Computed values

| Compound | Symmetry | Case | Functional | Remark | Result |
|---|---|---|---|---|---|
| monoclinic (P21/c) ZrO2 with Sc on 9.38% of the cation sites and V on 9.38% of the cation sites | - | stress-free, one quasi-random Zr26Sc3V3O64 cell | r2SCAN+rVV10 | - | mean Born dynamical charge of Sc 3.97 e; mean Born dynamical charge of Zr 5.37 e; mean Born dynamical charge of V 5.61 e; mean Born dynamical charge of O -2.63 e |
| amorphous SiO2 with 4.1 OH per nm² | - | reaction [C2H3O2]* + HfCp2Me2 → Me* + [C2H3O2]Hf(C5H5)2Me (HfCp2Me2 = bis(cyclopentadienyl)dimethylhafnium) at a full inhibitor layer of acetic acid (bound by AcOH + OH* → C2H3O2* + H2O; 3.4 per nm²), 1.45 nm² cell | HSE06-D3(BJ)//r2SCAN+rVV10 | not checked against measurements; one patch of a glass that a learned potential made; the slab has a lower form | adsorbed-product state energy with respect to the isolated reactants -1.72 eV |
| ZrO2 with the monoclinic P21/c structure and dual cation substitution by In (12.5%) and Ta (12.5%) | - | stress-free, one quasi-random Zr24In4Ta4O64 cell | r2SCAN+rVV10 | not checked against measurements | smallest pseudocubic lattice constant 5.110 Å; intermediate pseudocubic lattice parameter 5.216 Å; longest pseudocubic lattice parameter 5.273 Å |
| clean C54-TiSi2(001) | - | reaction Ru(tmm)(CO)3 → Ru(CO)3* + tmm* (Ru(tmm)(CO)3 = tricarbonyl(trimethylenemethane)ruthenium), 1.57 nm² cell, gas at 10 Pa | transition-state theory on optB88-vdW//r2SCAN+rVV10 | r2SCAN+rVV10 missed its lab check on sticking probabilities; from a constrained structure, not a true saddle; the slab has a lower form; with estimated vibrations | activation energy for reaction out of the adsorbed state from the Arrhenius equation at 250 °C 0.31 eV; log10[k(250 °C)/s⁻¹] for the adsorbed precursor state reacting 11.7; log10(k_−1/s⁻¹) for the reverse step at 250 °C -1.4; base-10 logarithm of the reactive sticking coefficient, 250 °C 0.0 |
| the aqueous equilibrium [Cu(H2O)4]⁺ + NH2OH ⇌ [Cu(NH2OH)(H2O)3]⁺ + H2O | - | ligand, in any protonation state: hydroxylamine | r2SCAN-D4/SMD//B3LYP-D4 with no outer waters | the same calculation in ωB97M-V/SMD missed its lab check; the method's mean absolute error on like measurements is 8.8 log units | lg K for complex formation at 25 °C 7.0 |
| the aqueous cleavage of the Ge-O bond of Ge(OH)F2-OGe(OH)3 (a cluster model of GeO2) by F⁻ | - | 3 further explicit waters, etchant at 1 mol/L, associative path | ωB97M-V/SMD//B3LYP-D4 | this method missed its lab check; in ωB97M-V/SMD it lies below a neighboring minimum, so is no barrier from that side | relative Gibbs energy of TS1 (Ge-F formation, 25 °C, separated reactants taken as zero) 4.5 kJ/mol |
| polar orthorhombic (Pca21) Hf0.5Zr0.5O2 with Y on 3.12% of the cation sites, Sc on 3.12% of the cation sites and compensating vacancies on 1.56% of the O sites | - | stress-free, one quasi-random Hf15Zr15YScO63 cell, single domain, axis 1 the long one and 3 along the polarization as counted from fluorite | r2SCAN+rVV10 | not checked against measurements | piezoelectric strain coefficient d33 -2.2 pm/V; piezoelectric strain coefficient d31 -1.9 pm/V; piezoelectric strain coefficient d32 -2.3 pm/V; piezoelectric strain coefficient d15 -2.2 pm/V; piezoelectric strain coefficient d24 7.8 pm/V; d33,f piezo coefficient of a clamped thin film (c-axis direction) -3.50 pm/V |
| NiAl (CsCl prototype), Σ5 (310)[001] symmetric tilt GB, Ag on Al site | - | one solute atom per 0.78 nm² | RPBE | not checked against measurements | change in ideal work of separation per segregant atom, Rice-Wang thermodynamic model, segregant remaining at its as-fractured site (negative if embrittling) 0.04 eV |
| the gas-phase dissociative electron attachment e⁻ + MoCpMe(CO) → MoMe(CO) + Cp⁻ | - | - | B2GP-PLYP-D3(BJ)//ωB97X-D3(BJ) | not checked against measurements; a ground state's spin is unsure | 0 K thermochemical threshold energy 2.39 eV |
| amorphous In-Ga-Zn oxide (In:Ga:Zn = 1:3:6) | - | Zn atom (bonded to 4 O; 3.98 Å from the defect) at an O vacancy (charge +2; the missing O was bonded to 1 Ga and 2 Zn; nearest metals Zn at 1.9 Å, Ga at 2.4 Å, Zn at 2.5 Å, Ga at 2.8 Å and Zn at 3.6 Å) | r2SCAN | not checked against measurements; a learned potential made the glass; without the cell's charged background, about 0.2 eV higher per unit of positive charge; with the core hole its sign may differ | Zn 1s XPS binding energy shift (initial-state approximation) referenced to the mean of all Zn sites in the defect-free film 0.25 eV; initial-state ΔBE(Zn 1s) vs. the same atom without the defect -0.13 eV |
| hydroxylated MgO(111), with 13.1 bridging OH per nm² | - | band of the O-H stretch of weakly hydrogen-bonded OH bonded to three Mg and Mo (2 modes per cell) at the reacting site after the step O-H* + MoO2Cl2 → O-MoO2Cl* + HCl, 0.9 nm² cell | PBEsol | the product may have lower forms | mean length of the bonds involved in the stretch 0.976 Å |
| zinc-blende GaP | F-43m | H on P's site, charge +2, H relaxed off the site, no free-carrier scattering, 1e20 defects/cm³ | r2SCAN + T-matrix and Boltzmann transport | this method missed its lab check on dopants that give free carriers; the defect's scattering is probably a little low; rough, as an atom is too loosely held to be harmonic | reduction in lattice thermal conductivity at 300 K 77 %; additional thermal resistivity at 300 K 32 m K/kW |
| gas-phase reaction Ir(thd)3 → Ir(thd)2 + thd | - | thd: 2,2,6,6-tetramethyl-3,5-heptanedionato | PBE0-D3(BJ) | - | r(Ir-O), leaving ligand, reactant geometry 1.994 Å; total Wiberg-Mayer bond index to the leaving ligand 0.89; Bader fragment charge of the leaving ligand before dissociation -0.56 e; electronic dissociation energy to unrelaxed fragments 576 kJ/mol |
| amorphous phase of In-Ga-Zn-O with 4:2:3 cation stoichiometry | - | O atom (neighbours Zn at 1.88 Å (which has 4 O), In at 2.05 Å (4 O), In at 2.17 Å (6 O); 2.76 Å from the defect) at interstitial H (charge -1; as H on metal; nearest metals In at 2.0 Å, In at 2.0 Å, In at 2.3 Å, Zn at 3.0 Å and Zn at 3.0 Å) | HSE06 ΔSCF on r2SCAN geometries | not checked against measurements; a learned potential made the glass; usually not the lowest form at this charge; includes a lasting rearrangement of the glass; without the cell's charged background, about 0.2 eV higher per unit of positive charge | O 1s chemical shift in binding energy, referenced to the average of all O sites in the defect-free film -0.85 eV |
| dissociative attachment process e + BClI2 → Cl⁻ + BI2 in the gas phase | - | - | CCSD(T)//ωB97X-D3(BJ) | not checked against measurements | 0 K thermochemical threshold energy 1.35 eV |
| bare monoclinic-phase HfO2 (-111) substrate | - | C atom (in C4H12NSi; bonded to 3 H and Si; one of 2 alike) of reacted SiMe2(NMe2)2 (split into C4H12NSi (on Hf and O) and C2H6N (on Hf)), coverage 0.76 per nm² | PBEsol ΔSCF on r2SCAN+rVV10 geometries | not checked against measurements; other products may be lower | carbon 1s core-level shift (CLS) vs. the C atom with 3 H and one Si as nearest neighbours in the free SiMe2(NMe2)2 molecule 0.29 eV |
| surface reaction CHCHCO(ads) + O(ads) → CCHCO(ads) + OH(ads) on Ru(0001) | - | - | r2SCAN+rVV10//rev-vdW-DF2 | not checked against measurements | reaction energy for separately adsorbed reactants and products 0.57 eV |
| reaction Ir(MeCp)(chd)* + O* → Ir(cyclo[C(CH2)CHCHCHCH])(chd)* + OH* on Ir(211) | - | chd: 1,3-cyclohexadiene | harmonic transition-state theory on RPBE//rev-vdW-DF2 | - | log10 of the forward rate constant in s⁻¹ at 200 °C, per site at unit coverages -13.4; log10 of the forward rate constant in s⁻¹ at 300 °C, per site at unit coverages -8.9; log10 of the forward rate constant in s⁻¹ at 400 °C, per site at unit coverages -5.7 |
| amorphous In-Ga-Zn oxide (In:Ga:Zn = 2:2:1) | - | 14 Zn atoms, defect-free, quenched sample 4 | r2SCAN | not checked against measurements; a learned potential made the glass | σ of the initial-state Zn 1s CLS over atoms 0.24 eV; lowest initial-state Zn 1s core-level shift (CLS) with respect to the mean binding energy -0.39 eV; maximum initial-state Zn 1s binding-energy shift relative to the mean over these atoms 0.36 eV |
| OSG (SiCOH) with one methyl group per Si atom (modeled as Si22C22O33H66) | - | reaction Si-CH3 + NH3 → Si-NH2 + CH4 of one molecule with one Si-CH3 bond, at one 1.84 Å bond picked for a low product, with the attacked Si bonded to 3 O and 1 C, and the leaving C to 3 H and 1 Si at angles of 110°, 112° and 112° to the bond, in the product | r2SCAN+rVV10 | the glass is a bond-switching model | attacked-Si Bader charge 3.22 e; AIM charge on the nitrogen atom from the reactant molecule -1.65 e |
| TiN (100), bare | - | reaction TiCl4 → TiCl3* + Cl* at a full inhibitor layer of bis(dimethylamino)dimethylsilane (bound by SiMe2(NMe2)2 → SiC4H12N* + C2H6N*; 1.1 per nm²), 1.78 nm² cell | optB88-vdW//r2SCAN+rVV10 | not checked against measurements | ΔE‡ relative to the separated reactants -2.43 eV; E_TS − E_IS, with the adsorbed state as initial state (IS) 0.26 eV; E_TS(inhibited) − E_TS(uninhibited), each at its best site 0.37 eV; adsorbed-product state energy with respect to the isolated reactants -2.83 eV |
| Al2O3 | R-3c | corundum-type structure, in tension along [2-1-10], other stresses relaxed | RPBE | not checked against measurements; in r2SCAN an instability sets in before the peak | critical engineering strain ε_c at peak tensile stress 15 % |
| gas-phase reaction Mo(vtms)(CO)5 → Mo(CO)5 + SiMe3(vinyl) | - | vtms: vinyltrimethylsilane | PBE0-D3(BJ) | this method missed its lab check | bond dissociation enthalpy, ΔH_298 122.3 kJ/mol; reaction entropy ΔS_r (298 K, 1 bar) 188 J/(mol K) |
| wurtzite GaN alloyed with Zn and Sn at 4.17% and 4.17% of the cation sites, respectively | - | stress-free, one quasi-random Ga44Zn2Sn2N48 cell, single domain | r2SCAN+rVV10 | not checked against measurements | e33 piezoelectric coefficient 0.83 C m⁻²; e31 piezoelectric coefficient -0.46 C m⁻²; e15 piezoelectric coefficient -0.32 C m⁻²; piezoelectric stress constant e31,f of a clamped thin film -0.67 C m⁻² |